Simulation summary

## HfVF6 (Fm-3m)
r2SCAN results
remark: without LO-TO splitting
top zone-centre optical mode: 653 cm^-1

## 2H-WS2, +4.5% shear strain between [0001] and [1-100]
PET-MAD-S 1.6+D3(BJ) (machine-learned potential) results
lowest zone-center optical phonon frequency (negative if imaginary): 15.73 cm^-1

## Be2Zn3CdSe3STe2 (P1)
r2SCAN results
E_f: -0.73 eV atom⁻¹

## Hf2VMo2 (R-3m)
HISS results
cell volume per atom: 17.5 Å³ per atom

## ZnIn6SiN8 (P-42m)
PBEsol results
cell volume per atom: 14.1 Å³ per atom

## LaRuNi (Imma)
BLYP results
electronic density of states near the Fermi level (within about 0.2 eV): 0.765 states/eV per atom

## TiAu5 (P-62m)
PBEsol results
remark: doubtful
electron-phonon coupling strength λ: 0.344

## Mo3N (P-6m2)
rVV10 results
remark: doubtful: it includes the strain energy of another functional's geometry
E_f: -0.07 eV atom⁻¹

## GaAlSb2 (I-42d)
PET-MAD-S 1.6 (machine-learned potential) results
bulk modulus K: 50 GPa

## K2Li4LaAcAs4 (C2/m), +1% biaxial strain in the (001) plane
r2SCAN results
computed minimum direct band gap: 1.334 eV

## Au3Sn6BiSb2 (C2/m), +0.75% uniaxial strain along [001]
optB86b-vdW results
electronic density of states near the Fermi level (within about 0.4 eV): 0.477 states/eV per atom

## WV2S2Se4 (Cm)
r2SCAN+D3(BJ) results
E_f: -0.85 eV atom⁻¹

## AlB3PNAs2 (Cm)
PBEsol results
longitudinal sound speed in the polycrystalline material: 7.974 km/s
transverse elastic wave velocity in the polycrystal: 4.719 km/s
Debye temperature ΘD from the average sound velocity: 668.9 K

## Sr2SnPbSi (Pm), +1.2% biaxial strain in the (010) plane
HSE06 results
electronic density of states near the Fermi level (within about 0.2 eV): 0.320 states/eV per atom
strain energy per atom: 2.718 meV atom⁻¹
half-trace of the in-plane stress tensor (compression negative): 1.099 GPa

## pseudocubic Si3P4 (P-43m), +1.5% biaxial strain in the (110) plane
MACE-MPA-0+D3(BJ) (machine-learned potential) results
strain energy per atom: 4.169 meV atom⁻¹
half-trace of the in-plane stress tensor (compression negative): 2.392 GPa

## Mg6SnS8 (Fm-3m)
PBEsol+D3 results
remark: doubtful: it includes the strain energy of another functional's geometry
E_f: -1.42 eV atom⁻¹